| Compound | Symmetry | System | Theory | Remark | E_vac − E_VBM [eV] | measured |
|---|---|---|---|---|---|---|
| MoTe2 | P-6m2, No. 187 | 2D sheet, 1L nanosheet | DFT (LDA) | - | 5.13 | MoTe2 (P63/mmc): ionisation energy 4.9 eV ((0001) face, photoemission) |
| KLi2LuSb2 | P-3m1 | (11-20) surface, 6.9 Å film | rMS-RPBEl | - | 3.55 | - |
| alpha-OsP4 | P21/c | (010) surface, 18.7 Å film | MVS | - | 5.80 | - |
| (010)-oriented NbDyO4 surface | C2/c, No. 15 | film thickness 10.9 Å | DFT-HSE06 | - | 8.17 | - |
| AgNiO2 | - | (100) film, about 10 Å thick (on the ordered crystal's own axes), with S for the outermost O | DFT-HSE06 | doubtful | 5.69 | - |
| (010)-oriented ZnSnO2 surface | Pm, No. 6 | film thickness 15.3 Å | DFT-r2SCAN | - | 4.48 | - |
| BiAsSe3 | - | neutral Se vacancy (next to 3 Bi) in a sheet, 45-atom cell | SCAN+rVV10 | doubtful | 5.57 | - |
| SnAt2 | P6_3mc, No. 186 | 2D sheet, N = 2 layers | DFT (LDA) | - | 5.74 | - |
| ordered Sn0.5Ge0.5Te | Pmc2_1, No. 26 | 2D sheet, N = 3 layers | DFT (LDA) | doubtful | 3.99 | - |
| (010)-oriented Cd2Mg2S3Se surface | Cm, No. 8 | film thickness 8.2 Å | PBEsol+D3(BJ) | - | 6.10 | - |
| NaFeO6I | P312 | (11-20) surface, 7.5 Å film | DFT-r2SCAN | - | 7.17 | - |
| (100)-oriented AlGa2N2As surface | Imm2, No. 44 | film thickness 3.4 Å | DFT-HSE06 | - | 4.36 | - |